Simulation summary

compound	symmetry	method	heat of formation [eV per atom]
Ti4Pd3Pt	Fmm2	PET-OMAD-S (machine-learned potential)	-0.7